First-principles data

When LiYMg6 [P-43m, No. 215] (compare: mixture) is calculated with RPBE, the RPBE band gap is 0.00 eV.
We ran RPBE on RbKBa5Nb8O26 [P4/mmm, No. 123] (compare: mixture) and found that its RPBE band gap is 1.36 eV.
We ran RPBE on Zr3Pt3Sb4 [I-43d, No. 220] (compare: mixture) and found that its RPBE band gap is 0.75 eV.
When TiV2ZnC2 [P63/mmc, No. 194] (compare: mixture) is calculated with RPBE, the RPBE band gap is 0.00 eV.